| Crystal | Space group | Functional | Result |
|---|---|---|---|
| C12H9N2O5PV | P2_1/m, no. 11 | r2SCAN+rVV10 | electron mass 16° off the [10−1] direction 1.6 m0; electron mass 15° off the [101] direction 3.0 m0; effective mass of electrons along the crystallographic b axis 3.7 m0 |
| CsErP4O12 | P21/c | DFT-r2SCAN | m_e* (6° from [001]) 0.51 m0; effective mass of electrons along the crystallographic b axis 0.52 m0; m_n* at 6° to the bc-plane normal 0.54 m0 |
| C4H9NO3 | P212121 | r2SCAN+rVV10 | conduction-band effective mass along c 8.6 m0; a-axis electron effective mass 12 m0; effective mass of electrons along the crystallographic b axis 21 m0 |
| K3LiPb2O6 | C2/m, no. 12 | DFT-r2SCAN | electron effective mass along a direction 4° from [100] 0.38 m0; effective mass of electrons along the crystallographic b axis 0.40 m0; electron mass 4° off the ab-plane normal 0.53 m0 |
| K5LaO4 | Immm, no. 71 | DFT-r2SCAN | conduction-band effective mass along c 0.51 m0; effective mass of electrons along the crystallographic b axis 0.55 m0; a-axis electron effective mass 0.56 m0 |
| C14H26N2O8 | C2, no. 5 | r2SCAN+rVV10 | conduction-band effective mass along c 3.2 m0 |
| KLiMn2Si4O12 | C2/m | r2SCAN+U | effective mass of electrons along the crystallographic b axis 8.7 m0 |
| Na4Au2AsP | Amm2, no. 38 | DFT-r2SCAN | a-axis electron effective mass 0.078 m0; effective mass of electrons along the crystallographic b axis 0.52 m0; conduction-band effective mass along c 0.71 m0 |
| CsCoCrCl6 | C2, no. 5 | r2SCAN+U+rVV10 | a-axis electron effective mass 13 m0; conduction-band effective mass along c 24 m0; effective mass of electrons along the crystallographic b axis 27 m0 |
| Rb2SnO2 | P212121 | DFT-r2SCAN | a-axis electron effective mass 0.96 m0; effective mass of electrons along the crystallographic b axis 1.3 m0; conduction-band effective mass along c 5.4 m0 |
| In3SeCl7 | P3m1, no. 156 | r2SCAN+rVV10 | electron effective mass in the ab plane 0.38 m0; conduction-band effective mass along c 0.57 m0 |
| SrCaCu2As2 | P-3m1, no. 164 | DFT-r2SCAN | electron effective mass in the ab plane 0.68 m0; conduction-band effective mass along c 1.9 m0 |
| CaB3O4(OH)3 | P2_1/c, no. 14 | DFT-r2SCAN | electron mass 9° off the [101] direction 0.53 m0; effective mass of electrons along the crystallographic b axis 0.61 m0; electron mass 17° off the [10−1] direction 0.77 m0 |
| Tl3Zn2NiF9 | P-3m1, no. 164 | r2SCAN+U | electron effective mass in the ab plane 1.6 m0; conduction-band effective mass along c 2.9 m0 |
| Ba2BiOsO6 | R-3, no. 148 | DFT-r2SCAN | electron effective mass in the ab plane 1.3 m0; conduction-band effective mass along c 0.97 m0 |
| RbAuTe2 | P4/mbm, no. 127 | r2SCAN+rVV10 | electron effective mass in the ab plane 2.7 m0; conduction-band effective mass along c 0.24 m0 |